- an In dangling bond (backed by two P and one O) near the interface of HfO2 on In-terminated InP(001), 0.9 Å into the InP from interface 2, the lower cation-terminated (001) face of InP against HfO2, total charge +1, reaction: In-H + H in a bond of the channel → bare In + H2: HSE06 (remark: one path at one site in one model; the bonds that change differ from those named; not checked against measurements) activated-complex energy relative to an isolated uncharged dangling bond, H2 in vacuum and a hole at the InP valence-band top -0.22 eV